Relaxed structures from a DFT study of Pt(MeCp)Me3 adsorbed on GaN(0001), with NH2 on three in four of the top Ga atoms and NH3 on the rest

They can include metastable forms and reference structures, such as a clean host or a free molecule. Learned potentials proposed many of the starting structures, and made any amorphous part.

A slab (C9Ga48H52N60Pt), relaxed in r2SCAN+rVV10 with the first 57 atoms held:
170
Lattice="11.0056 0 0 -5.5028 9.5311 0 0 0 33" pbc="T T F"
H 1.828 0.011 5
H -0.904 1.588 5
H 1.828 3.165 5
H 7.331 3.188 5
H 4.598 4.766 5
H 7.33 6.342 5
H 1.827 6.365 5
H -0.904 7.942 5
H 1.828 9.52 5
N 7.339 0.003 6.02
N 4.586 1.588 5.954
N 10.085 1.588 6.02
N 1.836 3.18 6.02
N 7.339 3.174 6.02
N -0.917 4.766 5.954
N 4.582 4.766 6.02
N -3.667 6.357 6.02
N 1.836 6.351 6.02
N -0.921 7.942 6.02
N 4.586 7.943 5.954
N -3.667 9.528 6.02
Ga 3.708 0.068 6.603
Ga 0.917 1.588 6.64
Ga 6.341 1.589 6.604
Ga 3.708 3.109 6.603
Ga -1.795 3.245 6.604
Ga 0.839 4.766 6.603
Ga 6.42 4.766 6.64
Ga -1.795 6.286 6.603
Ga 3.708 6.422 6.603
Ga 0.917 7.943 6.64
Ga 6.342 7.943 6.603
Ga 3.708 9.463 6.604
N 3.668 0 8.56
N 9.171 0 8.56
N 0.917 1.589 8.56
N 6.42 1.589 8.56
N -1.834 3.177 8.56
N 3.668 3.177 8.56
N 0.917 4.766 8.56
N 6.42 4.766 8.56
N -1.834 6.354 8.56
N 3.668 6.354 8.56
N -4.586 7.943 8.56
N 0.917 7.943 8.56
Ga 1.834 0 9.198
Ga 7.337 0 9.198
Ga -0.917 1.589 9.198
Ga 4.586 1.589 9.198
Ga 1.834 3.177 9.198
Ga 7.337 3.177 9.198
Ga -0.917 4.766 9.198
Ga 4.586 4.766 9.198
Ga -3.668 6.354 9.198
Ga 1.834 6.354 9.198
Ga -0.917 7.943 9.198
Ga 4.586 7.943 9.198
N 1.836 0.003 11.144
N -0.913 1.586 11.137
N 4.587 1.586 11.146
N 1.83 3.172 11.136
N 7.337 3.183 11.138
N -0.92 4.766 11.146
N 4.592 4.765 11.136
N 1.831 6.361 11.136
N 7.334 6.354 11.144
N -0.915 7.94 11.145
N 4.587 7.945 11.146
N 1.829 9.528 11.138
Ga 9.164 0.005 11.783
Ga 0.916 1.587 11.802
Ga 6.427 1.592 11.783
Ga 3.665 3.181 11.774
Ga 9.171 3.169 11.782
Ga 0.923 4.768 11.776
Ga 6.422 4.766 11.802
Ga 3.665 6.349 11.776
Ga -1.84 6.356 11.793
Ga -4.582 7.946 11.791
Ga 0.916 7.944 11.805
Ga -1.833 9.525 11.792
N 9.156 0.006 13.724
N 0.916 1.587 13.74
N 6.432 1.599 13.724
N 3.664 3.184 13.711
N 9.175 3.161 13.724
N 0.926 4.768 13.714
N 6.423 4.767 13.741
N -1.846 6.35 13.747
N 3.663 6.346 13.713
N 0.915 7.944 13.745
N -4.585 7.953 13.745
N -1.826 9.524 13.746
Ga 4.591 1.601 14.288
Ga -0.909 4.753 14.286
Ga 4.57 7.941 14.285
Ga 1.842 0.015 14.402
Ga 7.323 0.003 14.402
Ga 10.093 1.576 14.4
Ga 1.832 3.18 14.384
Ga 7.345 3.188 14.4
Ga 4.587 4.762 14.384
Ga 1.836 6.355 14.395
Ga 7.319 6.356 14.408
Ga -0.91 7.927 14.409
N 7.186 0.079 16.316
N 1.981 0.163 16.305
N 10.112 1.417 16.315
N 4.65 1.701 16.274
N 1.757 3.189 16.3
N 7.485 3.285 16.311
N -0.851 4.66 16.279
N 4.591 4.689 16.299
N 1.903 6.417 16.31
N 7.115 6.404 16.311
N -0.849 7.724 16.308
N 4.465 7.942 16.278
H 4.69 2.703 16.538
H -0.008 4.117 16.543
H 3.573 7.481 16.544
H 5.493 1.198 16.596
H 1.873 2.203 16.555
H -1.719 4.192 16.59
H 3.798 5.226 16.641
H 5.394 5.253 16.588
H 1.009 6.826 16.594
H 5.253 7.404 16.648
H 4.492 8.928 16.588
H 8.05 0.445 16.708
H 3.805 1.288 16.674
H -0.053 1.861 16.674
H 9.363 1.977 16.713
H 7.379 2.359 16.716
H 2.6 3.625 16.668
H 6.69 3.791 16.69
H 1.858 5.476 16.694
H -0.776 5.611 16.651
H -3.649 7.304 16.708
H -1.741 7.463 16.71
H 1.638 8.666 16.691
H -2.841 9.052 16.691
H 1.118 0.063 16.828
H 7.613 5.689 16.83
H -0.494 8.511 16.84
H 3.61 0.024 18.63
H 5.354 3.296 18.657
H 1.767 2.743 18.774
H 3.631 4.891 18.82
H 5.379 0.056 18.858
H 6.391 1.886 18.985
C 4.414 0.08 19.368
C 5.749 2.643 19.439
C 2.113 2.716 19.797
C 3.273 5.04 19.839
H 2.437 5.744 19.795
H -1.156 8.747 20.032
H 6.347 3.235 20.136
H 4.073 5.503 20.417
Pt 4.16 1.813 20.451
C 2.84 3.753 20.453
H 1.334 0.76 20.568
C 1.864 1.682 20.757
H 6.456 0.624 21.062
C 5.629 1.011 21.657
C 3.058 3.348 21.801
C 2.44 2.068 21.989
H 5.202 0.197 22.246
H 6.003 1.788 22.325
H 3.568 3.928 22.555
H 2.427 1.497 22.904

A slab (C9Ga48H52N60Pt), relaxed in r2SCAN+rVV10 with the first 57 atoms held:
170
Lattice="11.0056 0 0 -5.5028 9.5311 0 0 0 33" pbc="T T F"
H 1.828 0.011 5
H -0.904 1.588 5
H 1.828 3.165 5
H 7.331 3.188 5
H 4.598 4.766 5
H 7.33 6.342 5
H 1.827 6.365 5
H -0.904 7.942 5
H 1.828 9.52 5
N 7.339 0.003 6.02
N 4.586 1.588 5.954
N 10.085 1.588 6.02
N 1.836 3.18 6.02
N 7.339 3.174 6.02
N -0.917 4.766 5.954
N 4.582 4.766 6.02
N -3.667 6.357 6.02
N 1.836 6.351 6.02
N -0.921 7.942 6.02
N 4.586 7.943 5.954
N -3.667 9.528 6.02
Ga 3.708 0.068 6.603
Ga 0.917 1.588 6.64
Ga 6.341 1.589 6.604
Ga 3.708 3.109 6.603
Ga -1.795 3.245 6.604
Ga 0.839 4.766 6.603
Ga 6.42 4.766 6.64
Ga -1.795 6.286 6.603
Ga 3.708 6.422 6.603
Ga 0.917 7.943 6.64
Ga 6.342 7.943 6.603
Ga 3.708 9.463 6.604
N 3.668 0 8.56
N 9.171 0 8.56
N 0.917 1.589 8.56
N 6.42 1.589 8.56
N -1.834 3.177 8.56
N 3.668 3.177 8.56
N 0.917 4.766 8.56
N 6.42 4.766 8.56
N -1.834 6.354 8.56
N 3.668 6.354 8.56
N -4.586 7.943 8.56
N 0.917 7.943 8.56
Ga 1.834 0 9.198
Ga 7.337 0 9.198
Ga -0.917 1.589 9.198
Ga 4.586 1.589 9.198
Ga 1.834 3.177 9.198
Ga 7.337 3.177 9.198
Ga -0.917 4.766 9.198
Ga 4.586 4.766 9.198
Ga -3.668 6.354 9.198
Ga 1.834 6.354 9.198
Ga -0.917 7.943 9.198
Ga 4.586 7.943 9.198
N 1.835 0.003 11.144
N -0.912 1.585 11.137
N 4.586 1.587 11.146
N 1.83 3.171 11.136
N 7.336 3.183 11.137
N -0.92 4.766 11.146
N 4.592 4.764 11.136
N 1.832 6.36 11.136
N 7.333 6.353 11.144
N -0.916 7.94 11.144
N 4.587 7.944 11.146
N 1.829 9.529 11.137
Ga 9.164 0.004 11.782
Ga 0.916 1.587 11.804
Ga 6.426 1.592 11.783
Ga 3.664 3.182 11.777
Ga 9.17 3.167 11.781
Ga 0.923 4.766 11.776
Ga 6.421 4.765 11.805
Ga 3.667 6.348 11.776
Ga -1.841 6.356 11.79
Ga -4.581 7.946 11.792
Ga 0.916 7.944 11.802
Ga -1.834 9.526 11.792
N 9.156 0.004 13.723
N 0.917 1.586 13.744
N 6.43 1.599 13.724
N 3.661 3.185 13.715
N 9.173 3.158 13.722
N 0.927 4.767 13.714
N 6.421 4.766 13.744
N -1.847 6.35 13.742
N 3.665 6.345 13.714
N 0.915 7.944 13.741
N -4.584 7.953 13.745
N -1.826 9.524 13.745
Ga 4.59 1.602 14.288
Ga -0.911 4.752 14.277
Ga 4.572 7.941 14.284
Ga 1.844 0.013 14.407
Ga 7.323 0.002 14.399
Ga 10.093 1.574 14.4
Ga 1.831 3.179 14.393
Ga 7.345 3.187 14.4
Ga 4.585 4.762 14.394
Ga 1.837 6.356 14.387
Ga 7.32 6.354 14.408
Ga -0.911 7.926 14.404
N 7.187 0.071 16.315
N 1.989 0.16 16.308
N 10.099 1.411 16.315
N 4.648 1.703 16.275
N 1.735 3.198 16.308
N 7.483 3.269 16.315
N -0.859 4.654 16.266
N 4.617 4.67 16.307
N 1.895 6.423 16.303
N 7.117 6.405 16.308
N -0.845 7.717 16.299
N 4.469 7.937 16.277
H 4.694 2.708 16.536
H -0.013 4.11 16.524
H 3.578 7.474 16.537
H 5.489 1.192 16.589
H 1.838 2.218 16.587
H -1.727 4.187 16.582
H 5.41 5.251 16.591
H -0.785 5.607 16.633
H 0.982 6.804 16.574
H 5.258 7.398 16.646
H 4.494 8.922 16.589
H 8.059 0.423 16.703
H 3.799 1.289 16.667
H -0.066 1.847 16.684
H 9.351 1.98 16.704
H 7.369 2.336 16.702
H 2.567 3.635 16.698
H 6.683 3.774 16.687
H 3.819 5.16 16.702
H 1.875 5.478 16.676
H -3.647 7.305 16.705
H -1.73 7.45 16.711
H 1.631 8.653 16.674
H -2.83 9.054 16.699
H 1.13 0.063 16.838
H 7.612 5.696 16.838
H -0.48 8.491 16.841
H 0.736 4.886 18.646
H 5.423 0.15 18.659
H -1.503 6.219 18.717
H 2.033 7.285 18.731
H -1.836 9.42 18.855
H -2.683 7.501 19.086
C -0.883 9.517 19.381
C -1.943 6.822 19.515
C 0.891 4.767 19.718
H 1.752 4.104 19.847
C 1.715 7.228 19.763
H 4.561 0.85 20.047
H 0.018 4.266 20.14
H -2.448 6.165 20.225
C 1.143 6.078 20.379
Pt -0.422 7.829 20.468
H 2.228 9.243 20.607
C 1.832 8.251 20.761
H -2.813 8.772 21.146
C 0.885 6.395 21.746
C -1.932 8.478 21.715
C 1.328 7.737 21.98
H -1.576 9.336 22.287
H -2.201 7.67 22.398
H 0.47 5.722 22.48
H 1.271 8.269 22.917

A slab (C9Ga48H52N60Pt), relaxed in r2SCAN+rVV10 with the first 57 atoms held:
170
Lattice="11.0056 0 0 -5.5028 9.5311 0 0 0 33" pbc="T T F"
H 1.828 0.011 5
H -0.904 1.588 5
H 1.828 3.165 5
H 7.331 3.188 5
H 4.598 4.766 5
H 7.33 6.342 5
H 1.827 6.365 5
H -0.904 7.942 5
H 1.828 9.52 5
N 7.339 0.003 6.02
N 4.586 1.588 5.954
N 10.085 1.588 6.02
N 1.836 3.18 6.02
N 7.339 3.174 6.02
N -0.917 4.766 5.954
N 4.582 4.766 6.02
N -3.667 6.357 6.02
N 1.836 6.351 6.02
N -0.921 7.942 6.02
N 4.586 7.943 5.954
N -3.667 9.528 6.02
Ga 3.708 0.068 6.603
Ga 0.917 1.588 6.64
Ga 6.341 1.589 6.604
Ga 3.708 3.109 6.603
Ga -1.795 3.245 6.604
Ga 0.839 4.766 6.603
Ga 6.42 4.766 6.64
Ga -1.795 6.286 6.603
Ga 3.708 6.422 6.603
Ga 0.917 7.943 6.64
Ga 6.342 7.943 6.603
Ga 3.708 9.463 6.604
N 3.668 0 8.56
N 9.171 0 8.56
N 0.917 1.589 8.56
N 6.42 1.589 8.56
N -1.834 3.177 8.56
N 3.668 3.177 8.56
N 0.917 4.766 8.56
N 6.42 4.766 8.56
N -1.834 6.354 8.56
N 3.668 6.354 8.56
N -4.586 7.943 8.56
N 0.917 7.943 8.56
Ga 1.834 0 9.198
Ga 7.337 0 9.198
Ga -0.917 1.589 9.198
Ga 4.586 1.589 9.198
Ga 1.834 3.177 9.198
Ga 7.337 3.177 9.198
Ga -0.917 4.766 9.198
Ga 4.586 4.766 9.198
Ga -3.668 6.354 9.198
Ga 1.834 6.354 9.198
Ga -0.917 7.943 9.198
Ga 4.586 7.943 9.198
N 1.836 0.002 11.144
N -0.913 1.585 11.137
N 4.587 1.586 11.146
N 1.831 3.172 11.136
N 7.337 3.183 11.138
N -0.919 4.766 11.146
N 4.593 4.765 11.136
N 1.831 6.36 11.136
N 7.334 6.353 11.144
N -0.915 7.939 11.145
N 4.587 7.944 11.146
N 1.829 9.528 11.138
Ga 9.164 0.004 11.782
Ga 0.916 1.588 11.8
Ga 6.428 1.592 11.783
Ga 3.666 3.181 11.776
Ga 9.171 3.169 11.782
Ga 0.923 4.767 11.777
Ga 6.421 4.766 11.804
Ga 3.666 6.348 11.776
Ga -1.839 6.356 11.793
Ga -4.582 7.945 11.79
Ga 0.917 7.944 11.805
Ga -1.832 9.525 11.791
N 9.156 0.005 13.724
N 0.916 1.586 13.738
N 6.433 1.599 13.724
N 3.664 3.184 13.713
N 9.176 3.161 13.723
N 0.927 4.767 13.714
N 6.422 4.767 13.744
N -1.845 6.349 13.748
N 3.664 6.345 13.714
N 0.915 7.944 13.745
N -4.585 7.952 13.744
N -1.824 9.524 13.744
Ga 4.592 1.601 14.287
Ga -0.908 4.753 14.286
Ga 4.57 7.94 14.284
Ga 1.844 0.013 14.395
Ga 7.324 0.002 14.402
Ga 10.094 1.575 14.398
Ga 1.832 3.177 14.386
Ga 7.347 3.188 14.399
Ga 4.585 4.763 14.392
Ga 1.837 6.355 14.395
Ga 7.32 6.355 14.408
Ga -0.91 7.927 14.409
N 7.187 0.075 16.316
N 1.971 0.157 16.299
N 10.113 1.415 16.314
N 4.655 1.697 16.273
N 1.768 3.197 16.303
N 7.493 3.282 16.309
N -0.848 4.662 16.279
N 4.607 4.678 16.306
N 1.906 6.417 16.309
N 7.118 6.401 16.311
N -0.848 7.729 16.309
N 4.463 7.934 16.278
H 4.701 2.699 16.538
H -0.002 4.124 16.545
H 3.571 7.469 16.538
H 5.497 1.19 16.591
H 1.864 2.214 16.575
H 2.628 3.617 16.648
H -1.714 4.191 16.591
H 5.409 5.245 16.59
H 1.011 6.822 16.597
H 5.251 7.396 16.647
H 4.486 8.918 16.593
H 8.05 0.445 16.707
H 3.81 1.288 16.675
H -0.048 1.852 16.673
H 9.368 1.981 16.712
H 7.389 2.355 16.713
H 6.696 3.784 16.69
H 3.816 5.19 16.688
H 1.867 5.474 16.687
H -0.777 5.614 16.65
H -3.643 7.298 16.712
H -1.74 7.471 16.715
H 1.644 8.662 16.689
H -2.845 9.051 16.685
H 1.1 0.019 16.799
H 7.615 5.683 16.827
H -0.488 8.515 16.839
H 5.433 3.355 18.633
H 3.501 0.196 18.676
H 1.154 1.12 18.735
H 5.267 0.069 18.899
H 6.361 1.855 18.894
H 2.21 3.628 18.878
C 4.31 0.19 19.411
C 5.814 2.662 19.386
C 0.967 1.143 19.809
C 2.404 3.298 19.888
H -0.079 1.426 19.956
H 6.497 3.191 20.054
H -1.334 8.877 20.091
H 1.1 0.136 20.207
Pt 4.214 1.951 20.473
C 1.869 2.12 20.482
H 3.714 4.906 20.742
C 3.179 3.98 20.883
H 6.416 0.567 21.015
C 5.679 1.078 21.633
C 2.326 2.061 21.83
C 3.128 3.223 22.077
H 6.179 1.852 22.217
H 5.214 0.356 22.306
H 2.078 1.292 22.546
H 3.617 3.47 23.006

A slab (C9Ga48H52N60Pt), relaxed in r2SCAN+rVV10 with the first 57 atoms held:
170
Lattice="11.0056 0 0 -5.5028 9.5311 0 0 0 33" pbc="T T F"
H 1.828 0.011 5
H -0.904 1.588 5
H 1.828 3.165 5
H 7.331 3.188 5
H 4.598 4.766 5
H 7.33 6.342 5
H 1.827 6.365 5
H -0.904 7.942 5
H 1.828 9.52 5
N 7.339 0.003 6.02
N 4.586 1.588 5.954
N 10.085 1.588 6.02
N 1.836 3.18 6.02
N 7.339 3.174 6.02
N -0.917 4.766 5.954
N 4.582 4.766 6.02
N -3.667 6.357 6.02
N 1.836 6.351 6.02
N -0.921 7.942 6.02
N 4.586 7.943 5.954
N -3.667 9.528 6.02
Ga 3.708 0.068 6.603
Ga 0.917 1.588 6.64
Ga 6.341 1.589 6.604
Ga 3.708 3.109 6.603
Ga -1.795 3.245 6.604
Ga 0.839 4.766 6.603
Ga 6.42 4.766 6.64
Ga -1.795 6.286 6.603
Ga 3.708 6.422 6.603
Ga 0.917 7.943 6.64
Ga 6.342 7.943 6.603
Ga 3.708 9.463 6.604
N 3.668 0 8.56
N 9.171 0 8.56
N 0.917 1.589 8.56
N 6.42 1.589 8.56
N -1.834 3.177 8.56
N 3.668 3.177 8.56
N 0.917 4.766 8.56
N 6.42 4.766 8.56
N -1.834 6.354 8.56
N 3.668 6.354 8.56
N -4.586 7.943 8.56
N 0.917 7.943 8.56
Ga 1.834 0 9.198
Ga 7.337 0 9.198
Ga -0.917 1.589 9.198
Ga 4.586 1.589 9.198
Ga 1.834 3.177 9.198
Ga 7.337 3.177 9.198
Ga -0.917 4.766 9.198
Ga 4.586 4.766 9.198
Ga -3.668 6.354 9.198
Ga 1.834 6.354 9.198
Ga -0.917 7.943 9.198
Ga 4.586 7.943 9.198
N 1.837 0.004 11.144
N -0.912 1.586 11.138
N 4.587 1.587 11.146
N 1.83 3.172 11.136
N 7.338 3.182 11.138
N -0.919 4.765 11.146
N 4.592 4.764 11.136
N 1.831 6.36 11.136
N 7.334 6.353 11.144
N -0.915 7.939 11.144
N 4.588 7.944 11.146
N 1.829 9.528 11.138
Ga 9.164 0.005 11.781
Ga 0.917 1.588 11.804
Ga 6.427 1.592 11.783
Ga 3.664 3.181 11.777
Ga 9.171 3.169 11.783
Ga 0.923 4.766 11.778
Ga 6.421 4.765 11.804
Ga 3.666 6.348 11.774
Ga -1.839 6.355 11.791
Ga -4.58 7.946 11.789
Ga 0.916 7.944 11.804
Ga -1.832 9.525 11.791
N 9.156 0.005 13.724
N 0.917 1.586 13.744
N 6.432 1.598 13.724
N 3.662 3.184 13.715
N 9.175 3.161 13.725
N 0.926 4.766 13.716
N 6.422 4.766 13.742
N -1.843 6.349 13.744
N 3.665 6.344 13.712
N 0.915 7.944 13.744
N -4.58 7.954 13.741
N -1.823 9.524 13.744
Ga 4.592 1.601 14.287
Ga -0.91 4.753 14.289
Ga 4.575 7.939 14.275
Ga 1.847 0.014 14.405
Ga 7.323 0.002 14.4
Ga 10.094 1.574 14.4
Ga 1.832 3.179 14.395
Ga 7.345 3.187 14.401
Ga 4.585 4.761 14.391
Ga 1.837 6.355 14.389
Ga 7.322 6.356 14.404
Ga -0.91 7.926 14.407
N 7.181 0.07 16.317
N 1.986 0.176 16.303
N 10.102 1.415 16.317
N 4.64 1.694 16.279
N 1.738 3.204 16.309
N 7.48 3.266 16.314
N -0.864 4.662 16.281
N 4.609 4.674 16.304
N 1.894 6.418 16.305
N 7.112 6.398 16.297
N -0.859 7.724 16.31
N 4.463 7.94 16.264
H 4.684 2.698 16.542
H -0.018 4.124 16.548
H 3.564 7.488 16.516
H 5.479 1.181 16.594
H 3.779 1.278 16.644
H 1.844 2.226 16.592
H -1.731 4.188 16.59
H 5.402 5.258 16.581
H 0.994 6.821 16.583
H 4.494 8.927 16.57
H 8.045 0.436 16.709
H -0.073 1.872 16.684
H 9.343 1.973 16.702
H 7.36 2.336 16.705
H 2.57 3.644 16.693
H 6.689 3.781 16.692
H 3.81 5.172 16.688
H 1.846 5.473 16.677
H -0.799 5.612 16.656
H -3.7 7.292 16.73
H 5.238 7.395 16.65
H -1.763 7.472 16.693
H 1.637 8.654 16.684
H -2.886 9.037 16.725
H 1.111 0.133 16.815
H 7.578 5.68 16.841
H -0.509 8.519 16.834
H 3.045 6.68 18.544
H 6.153 8.366 18.574
H 5.906 4.772 18.728
H 4.01 9.436 18.796
H -3.378 7.536 19.128
H 7.481 5.419 19.25
H 7.922 0.111 19.515
C -4.312 8.001 19.451
C 6.485 5.123 19.583
C 3.304 6.764 19.59
C 3.454 9.36 19.733
H -4.076 8.849 20.098
H 6.586 4.315 20.311
H 3.282 4.64 20.294
C 3.507 7.986 20.307
H 9.366 0.563 20.427
C 3.388 5.689 20.529
Pt 5.471 6.689 20.457
H -3.025 6.571 21.327
C 3.734 7.656 21.67
C 3.655 6.23 21.81
C 7.014 6.635 21.825
H -4.021 7.544 22.429
H 6.888 5.764 22.47
H 3.913 8.365 22.464
H 3.771 5.672 22.726

A slab (C9Ga48H52N60Pt), relaxed in r2SCAN+rVV10 with the first 57 atoms held:
170
Lattice="11.0056 0 0 -5.5028 9.5311 0 0 0 33" pbc="T T F"
H 1.828 0.011 5
H -0.904 1.588 5
H 1.828 3.165 5
H 7.331 3.188 5
H 4.598 4.766 5
H 7.33 6.342 5
H 1.827 6.365 5
H -0.904 7.942 5
H 1.828 9.52 5
N 7.339 0.003 6.02
N 4.586 1.588 5.954
N 10.085 1.588 6.02
N 1.836 3.18 6.02
N 7.339 3.174 6.02
N -0.917 4.766 5.954
N 4.582 4.766 6.02
N -3.667 6.357 6.02
N 1.836 6.351 6.02
N -0.921 7.942 6.02
N 4.586 7.943 5.954
N -3.667 9.528 6.02
Ga 3.708 0.068 6.603
Ga 0.917 1.588 6.64
Ga 6.341 1.589 6.604
Ga 3.708 3.109 6.603
Ga -1.795 3.245 6.604
Ga 0.839 4.766 6.603
Ga 6.42 4.766 6.64
Ga -1.795 6.286 6.603
Ga 3.708 6.422 6.603
Ga 0.917 7.943 6.64
Ga 6.342 7.943 6.603
Ga 3.708 9.463 6.604
N 3.668 0 8.56
N 9.171 0 8.56
N 0.917 1.589 8.56
N 6.42 1.589 8.56
N -1.834 3.177 8.56
N 3.668 3.177 8.56
N 0.917 4.766 8.56
N 6.42 4.766 8.56
N -1.834 6.354 8.56
N 3.668 6.354 8.56
N -4.586 7.943 8.56
N 0.917 7.943 8.56
Ga 1.834 0 9.198
Ga 7.337 0 9.198
Ga -0.917 1.589 9.198
Ga 4.586 1.589 9.198
Ga 1.834 3.177 9.198
Ga 7.337 3.177 9.198
Ga -0.917 4.766 9.198
Ga 4.586 4.766 9.198
Ga -3.668 6.354 9.198
Ga 1.834 6.354 9.198
Ga -0.917 7.943 9.198
Ga 4.586 7.943 9.198
N 1.835 0.004 11.144
N -0.912 1.587 11.137
N 4.585 1.587 11.146
N 1.83 3.172 11.136
N 7.336 3.184 11.137
N -0.92 4.766 11.146
N 4.592 4.765 11.136
N 1.831 6.36 11.136
N 7.333 6.354 11.144
N -0.917 7.94 11.144
N 4.587 7.945 11.146
N 1.829 9.529 11.137
Ga 9.164 0.006 11.78
Ga 0.916 1.588 11.805
Ga 6.426 1.594 11.782
Ga 3.664 3.183 11.777
Ga 9.17 3.169 11.782
Ga 0.922 4.766 11.776
Ga 6.42 4.766 11.805
Ga 3.667 6.349 11.775
Ga -1.841 6.356 11.791
Ga -4.581 7.947 11.791
Ga 0.916 7.944 11.8
Ga -1.834 9.527 11.792
N 9.156 0.007 13.721
N 0.917 1.587 13.745
N 6.43 1.6 13.722
N 3.661 3.187 13.715
N 9.173 3.161 13.724
N 0.925 4.766 13.714
N 6.421 4.768 13.744
N -1.847 6.35 13.745
N 3.665 6.347 13.712
N 0.914 7.944 13.738
N -4.583 7.955 13.745
N -1.826 9.526 13.746
Ga 4.59 1.605 14.287
Ga -0.911 4.753 14.285
Ga 4.571 7.944 14.28
Ga 1.845 0.015 14.408
Ga 7.323 0.002 14.394
Ga 10.092 1.576 14.4
Ga 1.831 3.18 14.395
Ga 7.344 3.188 14.401
Ga 4.584 4.764 14.393
Ga 1.836 6.355 14.383
Ga 7.318 6.356 14.407
Ga -0.91 7.928 14.401
N 7.163 0.066 16.302
N 1.98 0.168 16.311
N 10.108 1.409 16.313
N 4.646 1.71 16.274
N 1.733 3.201 16.309
N 7.477 3.29 16.313
N -0.863 4.657 16.277
N 4.614 4.676 16.306
N 1.891 6.423 16.298
N 7.112 6.413 16.309
N -0.857 7.727 16.305
N 4.458 7.945 16.273
H 4.693 2.714 16.536
H -0.017 4.116 16.542
H 3.563 7.482 16.52
H 5.489 1.198 16.584
H 1.838 2.223 16.591
H -1.732 4.187 16.585
H 5.403 5.261 16.591
H 0.989 6.825 16.568
H 5.242 7.407 16.648
H 4.48 8.932 16.583
H 7.999 0.461 16.723
H 3.797 1.297 16.665
H -0.067 1.866 16.681
H 9.349 1.949 16.719
H 7.394 2.365 16.725
H 2.559 3.643 16.703
H 6.665 3.779 16.68
H 3.811 5.157 16.7
H 1.849 5.481 16.68
H -0.793 5.606 16.652
H -3.663 7.317 16.703
H -1.76 7.473 16.686
H 1.632 8.655 16.682
H -2.851 9.064 16.724
H 1.112 0.094 16.83
H 7.607 5.701 16.835
H -0.516 8.53 16.823
H 5.671 0.106 18.498
H 2.682 7.048 18.58
H -0.138 6.746 18.717
H 8.761 0.776 18.861
H 7.409 1.88 19.212
H 0.226 5.185 19.455
C 5.475 0.214 19.565
C 2.506 7.173 19.639
C 8.121 1.178 19.65
C 0.078 6.249 19.666
H 5.22 1.253 19.777
H -0.862 9.104 19.863
H -0.796 6.344 20.312
C 1.293 6.823 20.309
H 8.741 1.709 20.376
H 4.437 7.984 20.435
C 3.431 7.64 20.625
Pt 1.659 9.133 20.57
H 6.481 1.984 21.536
C 1.464 7.101 21.693
C 2.795 7.601 21.888
C 6.619 1 21.985
H 5.686 0.692 22.46
H 0.726 6.932 22.462
H 7.408 1.062 22.736
H 3.232 7.894 22.83
